First-principles data

ωB97X-D3(BJ) predicts that the post-reaction complex of the silylation TaBr₅ + Si₂Cl₆ → Ta(SiCl₃)Br₄ + SiBrCl₃ in the gas phase (singlet state) has an interatomic distance R(Ta-Br) for the bond cleaved during the reaction of 4.32 angstrom, a MBO(Ta–Br) for the bond broken during the reaction of 0.03, a scissile Si–Si bond distance of 4.33 angstrom, a Mayer bond order of the silicon–silicon bond that breaks during the reaction of 0.00, a distance between the Ta and Si atoms that become bonded in the reaction of 2.57 angstrom and a Mayer bond order of the new Ta–Si bond made by the reaction of 0.87.